Computed values

With PBEsol, we obtain for ordered PdTe0.75S1.25 in No. 146 (remark: doubtful: it includes the strain energy of another functional's geometry) an energy of mixing from PdTe2 and PdS2 in the Pa-3 structure of 46.25 meV/atom.
With PBEsol, we obtain for ordered PdTe1.75S0.25 in No. 146 (remark: doubtful: it includes the strain energy of another functional's geometry) an energy of mixing from PdTe2 and PdS2 in the Pa-3 structure of 33.19 meV/atom.